Calculated properties

crystal & space group & system & method & remark & binding energy (of the most stable configuration found, positive if they attract) [eV] \\
\hline
Ru & P63/mmc & Si-H pair (Si on Ru's site and interstitial H), 96-site supercell & PBEsol on rescaled r2SCAN geometries & not checked against measurements & 0.039 \\